Calculated properties

[GW (G₀W₀@r²SCAN)] ordered HgBr0.25Cl1.25I0.5 (Fmm2): calculated band gap = 2.5 eV
[DFT (r2SCAN)] ordered Cs0.5Rb0.5NaZr0.5Ti0.5O3 (Amm2): calculated band gap = 4.1 eV
[DD-RSH-CAM] In2S2Te (I41md): calculated band gap = 2.9 eV
[r²SCAN+D3(BJ)-ATM] KHBr2 (C2/c): calculated band gap = 5.1 eV